{"compound": "Co2PdSe4", "space_group": "C2/m, monoclinic", "method": "r2SCAN", "mean distance from Pd to its 7 nearest neighbours [Å]": 2.656, "mean distance from Co to its 7 nearest neighbours [Å]": 2.478}
{"compound": "La4Y6PdPt3", "space_group": "P1", "method": "PBEsol", "mean distance from Pd to its 7 nearest neighbours [Å]": 2.951}